First-principles data

orthorhombic AuRu2Y5 (space group #69), Pd incorporated on the Au sublattice, 1 in every 4 substituted
functional: r2SCAN+SOC
density of states within about 0.4 eV of the Fermi energy: 0.745 states/eV per atom

rhombohedral Ge11Sn (space group #146), As incorporated on the Ge sublattice (site 2 of 7), 1 in every 44 substituted
functional: GFN1-xTB (tight binding)
density of states within about 0.4 eV of the Fermi energy: 0.186 states/eV per atom

rhombohedral Cu4GaP10 (space group #160), neutral Cu vacancy defect (6-fold site), 30 atoms/cell
functional: PBEsol
density of states within about 0.4 eV of the Fermi energy: 0.380 states/eV per atom

Rh3PtGa2 (space group P2/m)
functional: AM05
density of states within about 0.4 eV of the Fermi energy: 0.722 states/eV per atom

orthorhombic Al2C3Th2 (space group #58)
functional: PBEsol
density of states within about 0.4 eV of the Fermi energy: 0.190 states/eV per atom

rock-salt ZrC (space group Fm-3m), Nb substituting for Zr, 1 in 16
functional: HSE06
density of states within about 0.4 eV of the Fermi energy: 0.118 states/eV per atom

Rh2PtSn (space group P4/mmm), neutral Rh vacancy, 32-atom cell
functional: MS-PBEl
density of states within about 0.4 eV of the Fermi energy: 0.776 states/eV per atom

rhombohedral AlIn3PSb3 (space group #160), Bi incorporated on the Sb sublattice (next to 1 Al and 3 In), doped with 16.7% bismuth
functional: WC
density of states within about 0.4 eV of the Fermi energy: 0.062 states/eV per atom

tetragonal Ba2Nb5O9 (space group #123), Hf incorporated on the Ba sublattice, 1 in every 4 substituted
functional: r²SCAN
density of states within about 0.4 eV of the Fermi energy: 0.252 states/eV per atom

PtAgCuAl3 (space group Pmm2), neutral Al-on-Cu antisite, 24-atom cell
functional: PBEsol
density of states within about 0.4 eV of the Fermi energy: 0.379 states/eV per atom

tetragonal AgHf2Zn2 (space group #127), neutral Ag vacancy defect, 30 atoms/cell
functional: HSE06
density of states within about 0.4 eV of the Fermi energy: 0.461 states/eV per atom

HfSnS2Te2 (space group P3m1), neutral Te vacancy (site 2 of 4), 36-atom cell
functional: rVV10
density of states within about 0.4 eV of the Fermi energy: 0.459 states/eV per atom